DFT results

Q: What does DFT-LDA give for Li7Mn4IrO12 (C2)?
A: The magnetic moment is 0.58 μB/atom.

Task: estimate the DFT (PBEsol) result for PdCo (P-6m2).
Answer: magnetic moment 1.11 μB/atom
Experimentally, PdCo (phase not stated) has a saturation moment per atom of 1.16 μB.

Task: estimate the DFT (PBEsol) result for Co3FeGeSi3 (R3).
Answer: magnetic moment 0.11 μB/atom

Q: What does DFT-LDA give for Ni9PtFeMn (Amm2)?
A: The magnetic moment is 0.86 μB/atom.

Task: estimate the DFT (PBEsol) result for SnMn3 (P6_3/mmc).
Answer: magnetic moment 1.30 μB/atom

Task: estimate the PBE+U result for MnCs3F7 (P4/mbm).
Answer: magnetic moment 0.27 μB/atom

Q: What does r2SCAN meta-GGA give for B8 FeO (P6_3/mmc)?
A: The magnetic moment is 0.00 μB/atom.

Task: estimate the DFT (PBE) result for Ni4Sc5Si2P4 (Immm).
Answer: magnetic moment 0.04 μB/atom

Task: estimate the DFT (PBE) result for bcc Fe (Im-3m).
Answer: magnetic moment 2.09 μB/atom
In the lab, it shows a saturation moment per atom of 2.219 μB (0 K).

Q: What does DFT-LDA give for PtCo6Mn (P4/mmm) (biaxially strained by +1.5% in the (100) plane, cell otherwise fixed)?
A: The magnetic moment is 1.17 μB/atom.

Task: estimate the DFT (PBEsol) result for MnPt5Ni6 (P4/mmm) (+2% biaxial strain in the (001) plane, other dimensions held).
Answer: magnetic moment 0.78 μB/atom

Q: What does DFT (PBE) give for NbTi2PbO6 (R32)?
A: The magnetic moment is 0.09 μB/atom.

Q: What does DFT (PBE) give for Ni2SiO4 (Fd-3m) (spins ferromagnetic)?
A: The magnetic moment is 0.57 μB/atom.

Task: estimate the PBE+U result for GaNiMnO4 (Imma).
Answer: magnetic moment 0.86 μB/atom

Q: What does optB86b-vdW give for AlFe2Mo (I4/mmm)?
A: The magnetic moment is 0.00 μB/atom.

Task: estimate the DFT (PBE) result for Al2Fe20MgB6 (Fm-3m).
Answer: magnetic moment 1.34 μB/atom